Simulation summary

* tetragonal La₂RhPd₃Ge₄ (P4̄m2, tetragonal): r2SCAN first-neighbor distance r(Pd–Ge) 2.52 Å, first-neighbor distance r(Rh–Ge) 2.52 Å, first-neighbor distance r(La–Pd) 3.30 Å